Simulation summary

* α-cristobalite SiO2(101) with a trimethylsiloxy grafting density of 2.4 nm⁻² and 2.4 OH groups per nm², band of the O-H stretch of OH bonded to Si (3 modes per cell), cell area 1.6 nm²: PBEsol (remark: not checked against measurements; one of several forms of this termination) out-of-plane IR intensity per cell 19 km/mol
* adsorbed CH4 on Cu(111): rev-vdW-DF2 length of the C–H bond in the adsorbed state 1.10 Å
* short-circuited Pd(111)/wurtzite AlN(0001)/Pd(111) capacitor, 8 cation layers thick, fcc Pd strained to match the film, abrupt interfaces, single domain: PBEsol in Quantum ESPRESSO on r2SCAN+rVV10 geometries (remark: the same calculation in HSE06 missed its lab check) conduction-band offset from the electrode Fermi level (P away from the interface) 3.08 eV, Schottky barrier for electrons ΦBn (P toward the contact) 2.73 eV, hole injection barrier at the electrode from which the polarization points away 1.11 eV, depth of the valence-band maximum below the electrode Fermi level (P toward the interface) 1.47 eV
* dimerized Si(100) (2×1) carrying 3.4 F atoms/nm² on former OH sites of an adlayer of one OH and one H per dimer, with all OH lined up on one side of the row, recoil ejection of F from the surface, fluorine at the very top of the slab, attached through 1 F–Si bond, recoiling perpendicularly outward, 0 K, 1.18 nm² cell: RPBE on r2SCAN geometries (remark: the same calculation in r2SCAN missed its lab check on differences between elements' cohesive energies) E_removal (neutral F to infinite separation, unrelaxed) 5.58 eV
* lithium niobate in R3c, mode I cleavage on (01-12), LiNbO3 prototype, cleavage through the 0.98 Å interlayer gap, complementary Li and O terminations: PBEsol on rescaled r2SCAN geometries (remark: not checked against measurements) critical stress σc for rigid cleavage, estimated at the r²SCAN peak-stress opening 18.7 GPa
* monoclinic hafnia in P21/c, point defect Ni(Hf), total magnetic moment 1 μB for q = +1 and 2 μB for q = 0: HISS (remark: the same atoms are lower as another defect; the spin is unsure; the host also self-traps holes; such values missed their lab check) vertical absorption energy for exciting a valence band electron to the defect at charge +1 2.12 eV
* an isolated pair of neutral Ca atoms, lowest electronic state found, relative to the separate atoms: scalar-relativistic MP2 (remark: not checked against measurements) interatomic potential at 1.2 Å 47.36 eV, interatomic potential at 1.3 Å 34.14 eV, interatomic potential at 1.4 Å 24.88 eV, interatomic potential at 1.5 Å 18.46 eV, interatomic potential at 1.8 Å 8.381 eV, interatomic potential at 2 Å 5.600 eV
* gas-phase dissociative ionization e⁻ + AlMe(OtBu) → Al(OtBu)⁺ + CH3 + 2 e⁻: B2GP-PLYP-D3(BJ)//ωB97X-D3(BJ) (remark: not checked against measurements) thermochemical threshold Eth(0 K) 9.72 eV